With HSE06 on r²SCAN geometries, we obtain for a Ga atom (bonded to 4 O at 1.81 to 1.86 Å) (the higher in coupling of 2 such) in a-GaZnO (Ga:Zn = 2:1) (defect-free quenched configuration #5) (remark: such values missed their lab check; a learned potential made the glass) a quadrupole coupling C_Q of ⁷¹Ga of 11.3 MHz. Calculations on the (20-21) facet of hexagonal Co in P63/mmc (miscut from (10-10), no reconstruction, short first interlayer spacing on the terrace, second-lowest-energy step-edge termination (PBEsol), minimum coordination number 6 at Co) with r²SCAN+rVV10 on rescaled PBEsol geometries (remark: not checked against measurements) yield a work function of 4.38 eV. Experimentally, Co (phase not stated) has a work function of 5 eV (typical literature value). With transition-state theory with Eckart tunneling on PBE0-D3(BJ)//ωB97X-D3(BJ), we obtain for the gas-phase ligand-exchange reaction SiH2I2 + TiCl4 → SiHClI2 + TiHCl3 (remark: not checked against measurements; part of the path wasn't followed, so the barrier may be higher) a log10 of the rate constant in cm³ molecule⁻¹ s⁻¹ (100 °C, high-pressure limit) of -28.2, a log10 of the rate constant in cm³ molecule⁻¹ s⁻¹ (200 °C, high-pressure limit) of -25.4, a log10 of the rate constant in cm³ molecule⁻¹ s⁻¹ (300 °C, high-pressure limit) of -23.6 and a log10 of the rate constant in cm³ molecule⁻¹ s⁻¹ (400 °C, high-pressure limit) of -22.3. With r²SCAN ΔSCF on r²SCAN+rVV10 geometries, we obtain for a surface Ga atom (bonded to 4 O, and to N of the adsorbate; 0.2 Å below the adsorbate-free surface's top heavy atom) beside reacted SiMe2(NMe2)2 (split into C4H12NSi (on Ga and O) and C2H6N (on Ga)) on clean (010) surface of β-Ga2O3 (θ = 0.73 nm⁻²) (remark: its lab check passed, but had no case like this; the surface is metastable, as it has a lower form; its calibration, in a metal, may not carry over; other products may be lower) a core-level Ga 2p3/2 binding energy (from the vacuum level of the adsorbate-free surface, calibrated to one measured line) of 1123.16 eV. With HSE06 on r²SCAN geometries, we obtain for an In atom (bonded to 4 O; to 5 O without the defect; 2.40 Å from the defect) at an O vacancy holding one H (charge +1; as H on metal; the missing O was bonded to 2 In and 2 Zn; nearest metals Zn at 1.9 Å, In at 2.0 Å, Zn at 2.3 Å, In at 2.4 Å and Ga at 3.4 Å) in a-InGaZnO4 (cooling rate 3 K/ps) (remark: such values missed their lab check, which had only other elements; a learned potential made the glass) a quadrupole coupling C_Q of ¹¹⁵In of 358 MHz. Calculations on fluorine diffusing interstitially in hexagonal TaN in P-62m (F onto N site with N pushed out, along the fastest direction, D nearly isotropic) with RPBE + harmonic transition-state theory on rescaled r²SCAN geometries and vibrations (remark: not checked against measurements; a lower path may have been missed) yield a log10 of the diffusivity in m²/s (100 °C) of -60.5, a log10 of the diffusivity in m²/s (400 °C) of -36.0, a log10 of the diffusivity in m²/s (800 °C) of -24.7, an activation energy of diffusion (Arrhenius slope at 400 °C) of 4.07 eV and a log10 of the diffusion prefactor D0 in m²/s (400 °C) of -5.6. Calculations on an unsupported (111) film with a thickness of 2.97 nm, made of cubic TaC in Fm-3m (23-layer slab, Ta-terminated on both sides) with RPBE on rescaled r²SCAN geometries yield a density of states at the Fermi level of 0.364 states/(eV atom). With harmonic transition-state theory on r²SCAN+rVV10//rev-vdW-DF2, we obtain for the dissociative step H2* → 2 H* on the Rh(211) slab precovered to 2.2 hfac nm⁻² (1.78 nm² cell, hfac: hexafluoroacetylacetonate) (remark: the same calculation in rev-vdW-DF2 missed its lab check on clean surfaces' barriers; the layer rearranges into a lower form than its reference; the search may have missed a lower arrangement of the layer; the slab's lower magnetic state isn't used) a log10 of the backward rate constant in s⁻¹ (300 °C, per site at unit coverages) of 7.7. Calculations on the aqueous cleavage of the Si-Si bond of SiH(OH)-SiH2 in the ring SiH(OH)(SiH2)5 (a cluster model of amorphous silicon) by F⁻ (plus 3 explicit H2O, etchant conc. 1 M, proceeding associatively) with ωB97M-V/C-PCM//B3LYP-D4 (remark: this method missed its lab check) yield a Gibbs energy of the reactant complex relative to the separated reactants (25 °C) of 20.4 kJ/mol, a Gibbs energy of the first transition state relative to the separated reactants (Si-F forms, 25 °C) of 37.9 kJ/mol, a Gibbs energy of the first intermediate relative to the separated reactants (adduct, 25 °C) of 26.6 kJ/mol, a Gibbs energy of the second intermediate relative to the separated reactants (with the bond broken and a new group on the center, 25 °C) of 31.0 kJ/mol, a Gibbs energy of the third transition state relative to the separated reactants (H transfer, 25 °C) of 34.2 kJ/mol and a Gibbs energy of the product complex relative to the separated reactants (25 °C) of -58.1 kJ/mol. With r²SCAN with HSE06 band edges, we obtain for Mn on Mg's site in rutile MgF2 in P42/mnm (in the growth that favours it most, with chemical potentials relative to the elements of 0 eV for Mn and -2.68 eV for Mg) (remark: not checked against measurements) a formation energy with Fermi level at valence band top (charge +1) of -3.53 eV, a formation energy with Fermi level at valence band top (charge 0) of 0.15 eV, a formation energy with Fermi level at valence band top (charge -1) of 9.96 eV and a formation energy with Fermi level in mid gap of 0.15 eV. Calculations on gaseous InMe3(thf) (name: trimethyl(tetrahydrofuran)indium) with G0W0@ωB97X-D3(BJ)//ωB97X-D3(BJ) (remark: not checked against measurements) yield a binding energy of occupied level 8 (counted from the highest, with levels of like energy grouped) of 13.2 eV, a binding energy of occupied level 9 (counted from the highest, with levels of like energy grouped) of 13.5 eV, a binding energy of occupied level 10 (counted from the highest, with levels of like energy grouped) of 14.8 eV, a binding energy of occupied level 11 (counted from the highest, with levels of like energy grouped) of 15.3 eV, a binding energy of occupied level 12 (counted from the highest, with levels of like energy grouped) of 16.2 eV and a binding energy of occupied level 13 (counted from the highest, with levels of like energy grouped) of 17.3 eV. Calculations on the gas-phase ligand exchange AlH(CH3)Cl + BH3 → AlH2Cl + BH2CH3 with collision-limit rate theory on CCSD(T)//ωB97X-D3(BJ) (remark: not checked against measurements; no saddle was found, and the real rate may be far lower; the pair may be trapped as a complex) yield a log10 of an upper bound on the rate constant in cm³ molecule⁻¹ s⁻¹ (100 °C, high-pressure limit) of -9.3, a log10 of an upper bound on the rate constant in cm³ molecule⁻¹ s⁻¹ (200 °C, high-pressure limit) of -9.2, a log10 of an upper bound on the rate constant in cm³ molecule⁻¹ s⁻¹ (300 °C, high-pressure limit) of -9.2 and a log10 of an upper bound on the rate constant in cm³ molecule⁻¹ s⁻¹ (400 °C, high-pressure limit) of -9.2. With RPBE//r²SCAN+rVV10, we obtain for the ligand transfer O* + SO2Cl2 → O-SO2Cl* + Cl*, which hands Cl to a top Y atom (originally bonded to 5 O) on Y2O3 (bixbyite), (111) surface, no adsorbates (1.94 nm² supercell) (remark: not checked against measurements; a barrierless path may exist; a higher saddle may lie on the way; the saddle covers only a later part of the step) an activation barrier (from the adsorbed state) of 0.35 eV, a transition-state energy (relative to the separated reactants) of 0.48 eV and an overall barrier (largest rise from any state to a later one) of 0.48 eV. With r²SCAN+rVV10, we obtain for the (111) surface of CoSi2, terminated by a Si-Co-Si trilayer and initially bare, after adsorbing 12.8 Cl per square nanometre (1.10 nm² supercell) (remark: a rebuilt layer, which a real surface needn't reach) a mean Bader charge before the modification (surface Si bonded to 1 Cl of the added atoms) of 0.41 e, a mean Bader charge after the modification (surface Si bonded to 1 Cl of the added atoms) of 0.86 e, a mean length of the intact back bonds to Co before the modification (surface Si bonded to 1 Cl of the added atoms) of 2.264 Å and a mean length of the intact back bonds to Co after the modification (surface Si bonded to 1 Cl of the added atoms) of 2.394 Å. Calculations on the gas-phase protolysis SiH(N(CH3)2)3 + HCOOH → SiH(N(CH3)2)2(OCHO) + HN(CH3)2 with r²SCAN-D4//ωB97X-D3(BJ) (remark: the same calculation in ωB97M-V missed its lab check on activation energies) yield an activation enthalpy at 298 K (from separated reactants, singlet path) of -36.8 kJ/mol. With LAK on r²SCAN geometries, we obtain for a hydroxyl's O at interstitial H (charge -1; with two electrons trapped on metals) in amorphous InGaZnO_x (In/Ga/Zn molar ratio 1/4/1) (remark: such values missed their lab check; a learned potential made the glass; some sites may ionize in a larger cell; some sites aren't minima in HSE06; most sites include a lasting rearrangement of the glass; most sites are probably less stable than at charge +1) a size of the quadrupole coupling C_Q of ¹⁷O (mean over the 4 sites where it's bonded to 1 In and 2 Ga) of 5.60 MHz and a size of the quadrupole coupling C_Q of ¹⁷O (mean over the 4 sites where it's bonded to 1 In, 1 Ga and 1 Zn) of 5.99 MHz. Calculations on Ru(acac)2(CO)2* → Ru(acac)(CO)2* + acac* on Ru(0001)/C2H5 (4.4 C2H5 per nm²) (1.59 nm² cell, acac: acetylacetonate) with rev-vdW-DF2 (remark: the layer rearranges into a higher form than its reference, and a lower one may exist; the search may have missed a lower arrangement of the layer; a lower path may have been missed) yield a Ru-O distance in the transition state (breaking bond) of 2.86 Å, a magnitude of the transition state's imaginary frequency (rigid slab) of 66 cm-1, a net Bader charge on the adsorbate in the transition state of -1.47 e and a zero-point correction to the forward barrier of -0.04 eV. Calculations on the complex formed by carbon on the silicon site and substitutional magnesium on the silicon site (C_Si–Mg_Si) in 4H-SiC (hk configuration on the Si sublattice, M = 2 μB (q = 0) and 1 μB (q = -1), metastable geometry in the -1 charge state) with HSE06 + one-dimensional multiphonon theory (remark: the spin is unsure; from an extrapolated curve; near or past the s-wave limit, so it only shows fast capture; such values missed their lab check badly, and real capture can be far faster) yield a direct multiphonon capture cross-section at 300 K (hole capture at charge -1) of 1.8e-14 cm², a direct multiphonon capture cross-section at 150 K (hole capture at charge -1) of 3.2e-14 cm², a direct multiphonon capture cross-section at 450 K (hole capture at charge -1) of 1.5e-14 cm², a direct multiphonon capture coefficient at 300 K (hole capture at charge -1) of 1.6e-07 cm³/s and an activation energy of the capture cross-section near 300 K (hole capture at charge -1) of -0.02 eV. With optB88-vdW on rev-vdW-DF2 geometries, we obtain for an ordered monolayer of the amine C12H27N (R-NH2 → RNH2*, R = dodecyl) on pristine Re(0001) (surface density 3.81 molecules per nm², 1 in each cell) (remark: this kind of calculation missed its lab check; such changes were mostly too negative; noisy by about 0.05 eV) a change in work function on coating of -2.68 eV. With harmonic transition-state theory on rev-vdW-DF2, we obtain for CF2C(O)CC(CF)O* → CC(O)CC(CF2)O* + F*, Al/Cu-terminated η2-CuAl(001), axes b < c < a (remark: this method missed its lab check on barriers; no saddle, as the path falls straight to the products) a log10 of the forward rate constant in s⁻¹ (200 °C) of 12.2, a log10 of the forward rate constant in s⁻¹ (300 °C) of 12.2, a log10 of the forward rate constant in s⁻¹ (400 °C) of 12.2 and a log10 of the backward rate constant in s⁻¹ (300 °C, per site at unit coverages) of -8.9. Calculations on an ordered substitutional alloy with Ga occupying 1/16 of the Ge sites in Ge in Fd-3m (cell formula Ge15Ga, SG R3m, charge 0, tensile axis [111], other σij = 0) with HSE06 on r²SCAN geometries (remark: not checked against measurements; a rough estimate, from a coarse k-mesh; earlier instabilities weren't tested) yield an ideal tensile strength (estimated at r2SCAN's peak strain) of 15.6 GPa. Calculations on surface-bound AlCl2F on aluminum-terminated NiAl(100) with rev-vdW-DF2 yield a zero-point energy change on adsorption of 0.01 eV, a net Bader charge on the adsorbate of -1.41 e, a work function change on adsorption (one adsorbate per 1.0 nm²) of 0.66 eV and a highest harmonic wavenumber of the adsorbate of 538 cm-1. Calculations on substitutional ruthenium on the titanium site (Ru_Ti) in antiferrodistortive SrTiO3 (charge 0, spin 1, about C1 symmetry, nucleus: O with 1 Ti at 1.92 Å, 1 Ru at 1.99 Å and 2 Sr at 2.66 Å, 1.99 Å from the atom with the most spin) with r²SCAN on HSE06 geometries (remark: some of the distortion may be the host's own) yield a quadrupole coupling eQVzz/h of ¹⁷O of -3.95 MHz and a net spin on the atom (in its Voronoi cell) of 0.042 electrons. With rev-vdW-DF2, we obtain for the Pt(CH3)2(CO)2 adsorbate on Pt(111) a shortest bond from adsorbate Pt to surface Pt of 2.68 Å, a shortest bond from adsorbate C to surface Pt of 2.00 Å, a longest Pt-C bond length within the adsorbate of 2.11 Å and a C-O bond length within the adsorbate of 1.17 Å.